crystal  space group  case  theory  remark  result
SrV3O7  Pmmn  gap: own, wavelength: 589, thickness: 500  r2SCAN+U with independent particles and r2SCAN+U's gap, where absorption reaches 1 per μm  by direct transitions alone, 0.17 eV above the indirect gap  photon energy at which absorption reaches 1 per μm 2.35 eV
Mg4W2O9  C2/c  -  r2SCAN+U with independent particles and r2SCAN+U's gap, where absorption reaches 1 per μm  by direct transitions alone, 0.33 eV above the indirect gap  photon energy at which absorption reaches 1 per μm 1.89 eV
V3O7  C2/c  gap: own, wavelength: 589, thickness: 200  r2SCAN+U with independent particles and r2SCAN+U's gap, where absorption reaches 1 per μm  0.69 eV above the gap  photon energy at which absorption reaches 1 per μm 1.54 eV
ScMoO4  Pbcn  -  r2SCAN+U with independent particles and r2SCAN+U's gap, where absorption reaches 1 per μm  by direct transitions alone, 0.19 eV above the indirect gap  photon energy at which absorption reaches 1 per μm 1.30 eV
ordered GaSb0.5P0.5  P-4m2  gap: HSE06, wavelength: 589, thickness: 500  r2SCAN with independent particles and HSE06's gap, where absorption reaches 1 per μm  -  photon energy at which absorption reaches 1 per μm 1.10 eV
Na3Mg2SbS6  C2/m  gap: HSE06, wavelength: 225, thickness: 500  r2SCAN with independent particles and HSE06's gap, where absorption reaches 1 per μm  by direct transitions alone, 0.24 eV above the indirect gap  photon energy at which absorption reaches 1 per μm 2.35 eV
ordered CdTe0.875S0.125  P-42m  -  an independent-particle absorption spectrum (r2SCAN, shifted to HSE06's gap)  -  photon energy at which absorption reaches 1 per μm 1.54 eV; long-wave birefringence by independent particles 0.001; spread of the onset of absorption between polarisations 0.01 eV; long-wave refractive index by independent particles 2.64; electronic permittivity by independent particles 6.98; limiting solar efficiency of a film 100 nm thick 18.6 %
γ-CuI  F-43m  gap: HSE06, wavelength: 589, thickness: 500  r2SCAN+rVV10 with independent particles and HSE06's gap, where absorption reaches 1 per μm  -  photon energy at which absorption reaches 1 per μm 2.74 eV
AgMgInSe3  Cm  -  r2SCAN+rVV10 with independent particles and HSE06's gap, where absorption reaches 1 per μm  by direct transitions alone, 0.17 eV above the indirect gap  photon energy at which absorption reaches 1 per μm 1.38 eV
Ba(N3)2  P21/m  -  r2SCAN with independent particles and HSE06's gap, where absorption reaches 1 per μm  0.35 eV above the gap  photon energy at which absorption reaches 1 per μm 5.46 eV
pyrochlore La2Sn2O7  -  -  r2SCAN with independent particles and HSE06's gap, where absorption reaches 1 per μm  0.49 eV above the gap  photon energy at which absorption reaches 1 per μm 4.89 eV
Na3LaO3  Pm-3m  gap: own, wavelength: 589, thickness: 500  r2SCAN with independent particles and r2SCANh's gap, where absorption reaches 1 per μm  -  photon energy at which absorption reaches 1 per μm 2.24 eV